DFT results

| formula | space group | case | theory | magnetic moment [μB per atom] |
|---|---|---|---|---|
| CsCrSe2 | R-3m | - | DFT-LDA | 0.8 |
| MgV2O5 | Cmcm | at 12 GPa | TASK | 0.2 |